## reaction YO(OH)(g) + e⁻ → Y(OH)(g) + O⁻(g)
ωB97M-V//ωB97X-D3(BJ) results
remark: not checked against measurements
thermodynamic threshold (T = 0 K): 4.53 eV

## TiSi₂ (Fddd, No. 70), Fe at the Si position (Fe_Si)
PBEsol on r2SCAN geometries results
remark: not checked against measurements
heat of solution of iron (references: bulk Fe and bulk Si): 1.72 eV

## the gas-phase dissociative electron attachment e⁻ + Ir(O2CH)3 → Ir(O2CH)2 + O2CH⁻
PBE0-D3(BJ)//ωB97X-D3(BJ) results
remark: not checked against measurements
thermodynamic threshold (T = 0 K): -0.07 eV

## SiI₂OCH₃ on Si-terminated TaSi₂(101̄2)
rev-vdW-DF2 results
sum of net atomic Bader charges over the adsorbate: -0.64 e
work function change upon adsorption at one adsorbate per 1.53 nm²: -0.42 eV
wavenumber of the stiffest harmonic adsorbate mode: 3057 cm^-1

## Ti impurity in the (111) Σ7 twist grain boundary of FCC Cu, one solute per 1.16 nm² of boundary area
RPBE results
remark: only its sign in r2SCAN was checked against measurements
ΔW_sep per solute atom (Rice-Wang), as-cleaved solute site, negative for embrittlement: 0.53 eV

## gaseous AuF2, name: gold difluoride
binary-encounter-Bethe (BEB) theory on Hartree-Fock orbitals with an ωB97M-V threshold results
remark: not checked against measurements; its ionization threshold is unsure; Hartree-Fock's electronic state may differ from DFT's
k_ion (Maxwellian electrons, k_BT = 2 eV): 2.6e-17 m³/s
k_ion (Maxwellian electrons, k_BT = 3 eV): 3.8e-16 m³/s
k_ion (Maxwellian electrons, k_BT = 5 eV): 4e-15 m³/s
k_ion (Maxwellian electrons, k_BT = 10 eV): 3e-14 m³/s

## silicon-doped tetragonal ZrO₂ (P42/nmc) with 6.25% of cation sites taken by Si and 1.56% of O sites empty without charge compensation, fully relaxed, single Zr₃₀Si₂O₆₃ SQS
HSE06 results
remark: not checked against measurements; the tetragonal cell is distorted, and is tetragonal only on average
ε_∞ (mean): 4.77

## Si₃H₈/CoSi(100) with mixed Co/Si termination
RPBE//rev-vdW-DF2 results
remark: the same calculation in rev-vdW-DF2 missed its lab check on binding energies; an adsorbate has partly split; some starts fell apart, so it may be short-lived
adsorption Gibbs free energy ΔG_ads(T, p) at T = 200 °C and p = 10 Pa, harmonic approximation: -0.64 eV
adsorption Gibbs free energy ΔG_ads(T, p) at T = 300 °C and p = 10 Pa, harmonic approximation: -0.34 eV
adsorption Gibbs free energy ΔG_ads(T, p) at T = 400 °C and p = 10 Pa, harmonic approximation: -0.03 eV